compound  symmetry  functional  result
Ca2Ni2Ga3  C2/m  DFT-r2SCAN  Ni NQCC (absolute value) 11.6 MHz; highest-frequency Ni NQR line 6.60 MHz
La2Ni4ZnAs3  P-4m2, #115  DFT-r2SCAN  Zn NQCC (absolute value) 2.60 MHz; highest-frequency Zn NQR line 0.780 MHz
KCu4S3  P4/mmm  DFT-r2SCAN  Cu NQCC (absolute value) 21.0 MHz; highest-frequency Cu NQR line 10.6 MHz
LaRu2Si2N  I4/mmm, #139  DFT-r2SCAN  N NQCC (absolute value) 0.045 MHz; highest-frequency N NQR line 0.033 MHz
NaAg2ScBr6  R3, #146  r2SCAN+rVV10  Sc NQCC (absolute value) 0.227 MHz; highest-frequency Sc NQR line 0.049 MHz
KSrVO4  P212121, #19  DFT-r2SCAN  Sr NQCC (absolute value) 36.7 MHz; highest-frequency Sr NQR line 5.76 MHz; EFG V_zz (V) -1.90 ×10²¹ V/m²; asymmetry parameter of the electric field gradient at V 0.93; V NQCC (absolute value) 2.39 MHz; highest-frequency V NQR line 0.465 MHz
CaMnTa2N4  Cmcm, #63  DFT-r2SCAN  Mn NQCC (absolute value) 18.0 MHz; highest-frequency Mn NQR line 4.93 MHz; EFG V_zz (Ta) -8.93 ×10²¹ V/m²; asymmetry parameter of the electric field gradient at Ta 0.24; Ta NQCC (absolute value) 685 MHz; highest-frequency Ta NQR line 146 MHz
Rb2Sc2TiS6  C2/m, #12  r2SCAN+rVV10  Sc NQCC (absolute value) 0.856 MHz; highest-frequency Sc NQR line 0.178 MHz; EFG V_zz (Ti) -0.38 ×10²¹ V/m²; asymmetry parameter of the electric field gradient at Ti 0.56; Ti NQCC (absolute value) 2.26 MHz; highest-frequency Ti NQR line 0.469 MHz